crystal; space group; case; theory; calculated band gap [eV]
zirconium carbide Zr2C; R-3m, no. 166; (11-20)-oriented surface, t_film = 6.6 Å; DFT (LDA); 0.00